Task: estimate the HSE06 ΔSCF on r2SCAN+rVV10 geometries result for a C atom (in a molecule with no bond to the surface; bonded to 3 H and C) of intact adsorbed (1,3-cyclohexadiene)(methylcyclopentadienyl)iridium on α-cristobalite SiO<sub>2</sub>(101) surface with 4.9 single silanol groups per nm² (coverage 0.61 × 10¹⁴ cm⁻²) (remark: not checked against measurements).
Answer: core-level C 1s binding-energy shift (relative to C bonded to 3 H and C in gaseous Ir(MeCp)(chd)) -0.30 eV

Q: What does RPBE ΔSCF on r2SCAN+rVV10 geometries give for a C atom (in C5MoO5; bonded to O and Mo, and to 3 Ta of the surface; one of 3 alike) of the adsorbed product of the step Mo(CO)6 → Mo(CO)5* + CO* on bare Ta(110) (coverage 0.81 per nm²) (remark: not checked against measurements; the product may have lower forms)?
A: The C 1s core-level shift (work function of the adsorbate-free surface added) with respect to C bound to O and Mo in gaseous molybdenum hexacarbonyl is -3.98 eV.

Task: estimate the r2SCAN ΔSCF on r2SCAN+rVV10 geometries result for a C atom (bonded to 3 H and N; one of 2 alike) of intact adsorbed HNMe2 on amorphous Si<sub>3</sub>N<sub>4</sub> surface with F and NH densities of 4.3 and 4.3 nm⁻², respectively (coverage 0.86 × 10¹⁴ cm⁻²) (remark: not checked against measurements; one small patch, and a learned potential made the glass; the surface is metastable, as it has a lower form).
Answer: core-level C 1s binding-energy shift relative to C bonded to 3 H and N in gaseous HNMe2 0.12 eV, initial-state part of the C 1s shift (relative to C bonded to 3 H and N in gaseous HNMe2) 1.35 eV and final-state (screening) part of the C 1s shift (relative to C bonded to 3 H and N in gaseous HNMe2) -1.23 eV

Q: What does RPBE ΔSCF on r2SCAN+rVV10 geometries give for a C atom (bonded to 3 H and C; one of 4 alike) of intact adsorbed Zr(NEtMe)4 on clean Mo(110) (coverage 0.65 × 10¹⁴ cm⁻²) (remark: not checked against measurements; a charge-transfer final state, so the main line may lie higher)?
A: The core-level C 1s binding-energy shift (relative to C bonded to 3 H and C in gaseous Zr(NEtMe)4, after adding the adsorbate-free surface's work function) is -0.18 eV.